Computed values

| compound | space group | case | functional | remark | result |
|---|---|---|---|---|---|
| GaMe3 adsorbed on bare Ge(111), with adatoms and rest atoms (2×2) | - | associative (non-dissociative) adsorption at 0.60 nm⁻² | r²SCAN+rVV10 | this method missed its lab check; at best metastable, as a reacted form is lower in r2SCAN+rVV10 | E_ads (negative for stable adsorption) -0.85 eV |
| Cu2Al3 | P-3m1 | free-standing 0.43 nm diameter [0001] nanowire, 5 atoms per repeat, as Al3Cu2 | DFT (r2SCAN) | - | mean relative bond-length change Δd/d0 on relaxing the ideal bulk-truncated structure -3.4 %; maximum wire width measured from nucleus to nucleus 2.3 Å |
| the reaction MoO2I2* → MoO2I* + I* on Mo(321) precovered with 5.4 I per nm² | - | 1.11 nm² cell | r²SCAN+rVV10//rev-vdW-DF2 | the same calculation in rev-vdW-DF2 missed its lab check on clean surfaces' barriers; the layer rearranges into a higher form than its reference, and a lower one may exist; the saddle has no imaginary mode on a rigid slab | activation energy (Ea) relative to the adsorbed reactant state 1.56 eV |
| h-boron nitride | - | substitutional Si impurity at the B site complexed with a substitutional C impurity at the N site (Si_B–C_N), at the measured lattice, charge 0, atom: Si with 1 C at 1.64 Å and 2 N at 1.64 Å, part of the defect | PBEsol ΔSCF on r²SCAN geometries | such values missed their lab check; the frozen core may make Si's shifts 10 to 20% too large | Si 2p XPS chemical shift vs. Si on the B site (q = +1) -2.23 eV |
| diamond (C) | - | Er on C's site, charge +1, no free-carrier scattering | r²SCAN + T-matrix and Boltzmann transport | this method missed its lab check on dopants that give free carriers; may not be converged in the phonon mesh; rough, as its electronic state depends on the k-points; its structure depends on the supercell's size | lattice thermal conductivity at 300 K for a defect concentration of 1 × 10¹⁷ cm⁻³ 2300 W m-1 K-1; κph (T = 300 K, n_def = 1 × 10¹⁸ cm⁻³) 2050 W m-1 K-1; lattice heat conductivity for 1 × 10¹⁹ defects per cubic centimeter at 300 K 1170 W m-1 K-1; lattice thermal conductivity at 300 K for a defect concentration of 1 × 10²⁰ cm⁻³ 292 W m-1 K-1 |
| hafnium(IV) oxide | Pca2_1, no. 29 | O-site vacancy complexed with a substitutional Mg impurity at the Hf site (V_O–Mg_Hf), charge +1, spin 1/2, on the O site with 3 Hf at a mean 2.10 Å, about C1 symmetry, nucleus: Hf with 7 O at 2.09 to 2.21 Å, 2.14 Å from the atom with the most spin | r²SCAN on HSE06 geometries | this charge is never the stable one; the electron may be partly the host's own; the isotropic part lacks core polarization | ¹⁷⁷Hf Fermi contact hyperfine interaction -20.6 MHz; ¹⁷⁷Hf dipolar HFC A_dip (A∥ = A_iso + 2A_dip) -0.80 MHz |
| gas-phase dissociative electron attachment e⁻ + Pt(MeCp)HMe2 → Pt(MeCp)HMe⁻ + CH3 | - | - | ωB97M-V//ωB97X-D3(BJ) | not checked against measurements | reaction threshold energy from thermochemistry at 0 K 0.77 eV |
| amorphous InGaZnO_x (In/Ga/Zn molar ratio 3/1/1) | - | O atom (of a hydroxyl; neighbours Zn at 2.01 Å (which has 4 O), Zn at 2.13 Å (4 O), In at 2.28 Å (5 O); H at 1.031 Å; 1.03 Å from the defect) at interstitial H (charge -1; as a hydroxyl; nearest metals Zn at 2.3 Å, In at 2.5 Å, Zn at 2.5 Å, In at 2.7 Å and In at 3.0 Å) | LAK on r²SCAN geometries | such values missed their lab check; a learned potential made the glass; metals trap two of the electrons, and in HSE06 such forms are almost never as stable as charge +1 | ¹⁷O quadrupolar coupling constant C_Q -2.98 MHz; quadrupole asymmetry parameter η 0.60 |
| hexagonal lanthanum sesquioxide | - | H in an interstitial position complexed with a substitutional Sr impurity at the La site (H_i–Sr_La), charge -1, spin 1/2, about Cs symmetry, nucleus: H with 6 O at 2.46 to 2.53 Å, 5 La at 2.70 to 2.79 Å and 1 Sr at 2.71 Å, part of the defect and with the most spin | r²SCAN on HSE06 geometries | this charge is never the stable one | ¹H isotropic hyperfine coupling constant 1131 MHz; ¹H anisotropic hyperfine constant b (A∥ = a + 2b) 2.34 MHz; spin density integrated over the atom's Voronoi cell 0.618 electrons |
| Co(CO)3(NO) on Co/Si-terminated CoSi(100) with 3.4 preadsorbed CO per nm² | - | periodic surface cell of 1.17 square nanometres | RPBE//rev-vdW-DF2 | the same calculation in rev-vdW-DF2 missed its lab check on clean surfaces; an adsorbed state may be short-lived; it may split as it lands | adsorption energy (negative values indicate binding) -0.19 eV |
| boron monoarsenide | F-43m, no. 216 | C_As at the As core of the 30° Shockley partial dislocation, Burgers vector 1/6⟨112⟩, line along ⟨110⟩, glide plane (111), core structure: glide set, with its core atoms paired along the line, one defect per 13.5 Å of line | DFT (r2SCAN) | - | dNN(C) at the dislocation core, q = -1 1.68 Å; Löwdin atomic charge of C at the dislocation core (defect charge state -1) -0.32 e; distance from the dislocation core center to the most stable site, q = -1 3.7 Å; percentage excess in Voronoi volume, in the pristine core, at its preferred site in charge state -1 -4.6 % |
| reaction Me-amd* → CH3CNCH3* + CH3N* on Al/Cu-terminated η2-CuAl(001) (axes b < c < a) | - | Me-amd: N,N'-dimethylacetamidinate | rev-vdW-DF2 | a much lower path may exist | TS N···C distance (bond cleavage) 2.02 Å; imaginary frequency of the transition state (magnitude, rigid slab) 264 cm^-1; net Bader charge of the adsorbate at the transition state -1.98 e; ΔE_ZPE‡ for the forward reaction -0.12 eV |